reaction [Ru(H₂O)₆]³⁺ + C₂H₄NO₂⁻ ⇌ [Ru(C₂H₄NO₂)(H₂O)₄]²⁺ + 2 H₂O in aqueous solution, ligand, in any protonation state: glycinate; ωB97M-V/SMD//B3LYP-D4 with 12 explicit outer waters (remark: this method missed its lab check; the method's mean absolute error on like measurements is 1.8 log units); log10 of the binding constant at 25 °C: 12.9; standard Gibbs energy of reaction at 25 °C: -73.9 kJ/mol
a-InGaZnO (In:Ga:Zn = 3:1:2), In atom (bonded to 5 O; to 4 O without the defect; 3.44 Å from the defect) at interstitial H (charge +1; as a hydroxyl; nearest metals In at 2.5 Å, Zn at 2.5 Å, Zn at 2.5 Å, Ga at 2.7 Å and Ga at 3.0 Å); HSE06 on r²SCAN geometries (remark: such values missed their lab check, which had only other elements; a learned potential made the glass); quadrupole coupling C_Q of ¹¹⁵In: 175 MHz
decomposition of adsorbed Mo(NH₂)I₃ to adsorbed MoI₃ and NH₂ over the Mo/N-terminated (001) surface of β-Mo₂N; rev-vdW-DF2 (remark: this method puts whole depositions too far uphill; the program warned about an electronic state; close to its periodic image, so may depend on the cell's size); reaction energy (each species adsorbed separately): 0.87 eV
cation-codoped polar orthorhombic Hf₀.₅Zr₀.₅O₂ containing Sc (3.12% of cation sites) and Ta (3.12% of cation sites), zero external stress, one special quasi-random Hf₁₅Zr₁₅ScTaO₆₄ cell, domain-wall-free switching with interchange of the spacer and polar layers; GGA-PBEsol (remark: not checked against measurements; another path to the same state is lower); switching barrier: 90.5 meV per formula unit
hydroxylated (0001) surface of α-quartz SiO₂ (geminal silanols, 9.7 OH/nm²), ordered monolayer of the aminosilane C16H34F3NSi (O-H* + R-SiMe2(NMe2) → O-SiMe2R* + HNMe2, R = 12,12,12-trifluorododecyl), Γ = 2.44 molecules nm⁻², 2/cell; rev-vdW-DF2; number of gauche bonds in the tails: 0 per cell; mean number of bonds to the surface: 1 per molecule; mean bond length from the molecule's Si to the surface's O: 1.69 Å
outward diffusion of H at the Si-terminated C54-TiSi2(111) surface, axes a < b < c, 1.5 H atoms/nm², from its most stable site up to 2.15 Å deep to that on the surface; r²SCAN+rVV10 on rescaled rev-vdW-DF2 geometries (remark: not checked against measurements; the clean surface is partly reconstructed); overall barrier (without zero-point energy): 0.02 eV
bond scission of adsorbed CH₃N(C)CH₂ that gives CH₃N(C)CH* and H* on nickel (111); harmonic transition-state theory on optB88-vdW//rev-vdW-DF2 (remark: the same calculation in rev-vdW-DF2 missed its lab check on barriers); log10 of the forward rate constant in s⁻¹ (200 °C): 6.2; log10 of the forward rate constant in s⁻¹ (300 °C): 7.5; log10 of the forward rate constant in s⁻¹ (400 °C): 8.4; log10 of the backward rate constant in s⁻¹ (300 °C, per site at unit coverages): 7.6
amorphous In-Ga oxide (In:Ga = 1:2), O atom (bonded to 1 In and 2 Ga; 2.47 Å from the defect) at interstitial H (charge -1; as H on metal; nearest metals In at 1.9 Å, In at 1.9 Å, Ga at 2.7 Å, Ga at 2.8 Å and Ga at 3.3 Å); r²SCAN (remark: such values missed their lab check; a learned potential made the glass; usually not the lowest form at this charge); quadrupole coupling C_Q of ¹⁷O: 5.52 MHz; field-gradient asymmetry η: 0.61
ZnInGaO₄ [R3m, #160], F-for-O substitution (FO), ordered model, O site coordinated by 1 Ga and 3 Zn, charge state +1; r²SCAN + T-matrix (remark: not checked against measurements; the defect's scattering is probably a little low; a weak resonance can come from the cell's size; the real, disordered material conducts heat much less well); resonant phonon-scattering frequency: 2.1 THz
wurtzite AlN with Be on 16.7% of the cation sites and Hf on 16.7% of the cation sites, stress-free, one quasi-random Al32Be8Hf8N48 cell; r²SCAN (remark: not checked against measurements); lattice constant a: 3.170 Å; lattice constant c: 4.907 Å
YRhGa [Pnma], r2SCAN structure, axes b < a < c; GGA-PBEsol; product ρλ of resistivity and mean free path (constant mean free path, along a): 15.0 ×10⁻¹⁶ Ω m²; product ρλ of resistivity and mean free path (constant mean free path, along b): 9.57 ×10⁻¹⁶ Ω m²; product ρλ of resistivity and mean free path (constant mean free path, along c): 46.8 ×10⁻¹⁶ Ω m²; product ρλ of resistivity and mean free path (constant mean free path, from the conductivity's mean over directions): 15.6 ×10⁻¹⁶ Ω m²
HfO₂ glass, reaction Hf-O + H2 → Hf-H + H-O of one molecule with one Hf-O bond, lowest value found among bonds of this type; r²SCAN on r²SCAN+rVV10 geometries (remark: the same calculation in r2SCAN+rVV10 missed its lab check on reaction energies; a learned potential made the glass; the search is unsure in glasses with a metal; the attacked bond doesn't fully break); reaction energy (from the free gas and the empty glass, negative if favourable): 0.29 eV
Ru(0001) with 1.0×10¹⁴ cm⁻² Cl adsorbed on the terrace, etch step *RuCl2 + *Cl → RuCl3(g) (the Ru is an adatom, and takes Cl from the terrace), surface unit cell of 1.01 nm²; rev-vdW-DF2//r²SCAN+rVV10 (remark: not checked against measurements; the open-shell product is less sure); reaction energy (to the separated products): 6.10 eV; desorption energy of the gaseous product (from its lowest adsorbed form found): 5.08 eV
Pca2₁ HfO₂ with 6.25% Al on cation sites, compensated by vacancies on 1.56% of O sites, zero external stress, random alloy modelled by one Hf₃₀Al₂O₆₃ SQS; HSE (remark: not checked against measurements); mean optical permittivity: 4.33
vacant O site in amorphous In–Ga–Zn oxide (In:Ga:Zn = 1:1:2), Fermi energy at EC, chemical potential set by ½O₂; HSE (remark: a learned potential made the glass; not checked against measurements); standard deviation over sites of the formation energy (charge +2): 0.55 eV
Cu(111)/bcc Ta(110) CSL heterointerface containing Au, areal solute density 1/0.78 nm⁻², commensurate 14:10 surface cells, θ = 10.2°, ε(Ta) = 3.1%, -2.7%; r²SCAN (remark: this method missed its lab check; an idealized interface, with no sites tried inside the Ta; the conductor would break within itself first); Rice-Wang change in the work of separation per solute atom (negative if embrittling) (solute on the Ta fracture surface): -0.72 eV; change in the work of separation per area (solute on the Ta fracture surface): -0.15 J/m²